Computed values

| Compound | Space group | System | Functional | Result |
|---|---|---|---|---|
| ZnHgS<sub>2</sub> | P3m1, no. 156 | - | Stillinger-Weber (force field) | average volume per atom 22.3 Å³/atom |
| La<sub>2</sub>TiFeO<sub>6</sub> | P4/mmm, no. 123 | - | PET-OMat-S (machine-learned potential) | min. optical phonon freq. at Γ (imag. as negative) -74.47 1/cm |
| Na<sub>6</sub>S<sub>5</sub>O | P3, no. 143 | +2% axial strain along [1-100] at fixed cross-section | GGA-PBEsol | ⟨d<sub>NN</sub>⟩ 2.273 Å; shortest O–neighbor distance in the first coordination shell 1.718 Å; maximum distance from O to its first-shell neighbors 1.718 Å |
| CaMn<sub>2</sub>Sb<sub>2</sub> | P-3m1, no. 164 | under 4 GPa pressure | r²SCAN | magnetic moment 0.00 μB/atom |